Simulation summary

hexagonal lanthanum(III) oxide, (Zr_La–H_i) defect complex, charge +1, spin 1/2, about C1 symmetry, nucleus: La with 7 O at 2.33 to 2.87 Å and 1 H at 2.69 Å, 2.69 Å from the atom with the most spin by HSE06 hybrid DFT (remark: hardly checked against measurements for such a metal; this charge is never the stable one; the isotropic part lacks core polarization) => smallest-magnitude principal value of the HFC tensor A(¹³⁹La) 24.9 MHz, intermediate-magnitude principal value of the HFC tensor A(¹³⁹La) 25.5 MHz, largest-magnitude principal value of the ¹³⁹La hyperfine tensor 46.1 MHz